Calculated properties

- [WO₂(OH)₂(H₂O)₂]⁰(aq), geometry: distorted octahedral, multiplicity: 1: B3LYP-D4/C-PCM with no outer waters bond length from W to oxo 1.736 Å, bond length from W to hydroxide 1.942 Å, bond length from W to water 2.371 Å